Calculated properties

When gaseous VOBr3 (name: tribromooxovanadium) is calculated with ωB97M-V//ωB97X-D3(BJ), the V 3d character of the excess-electron orbital in the relaxed anion is 71 %, the Br 4p character of the excess-electron orbital in the relaxed anion is 24 % and the excess-electron orbital RMS radius (optimised anion) is 1.5 Å.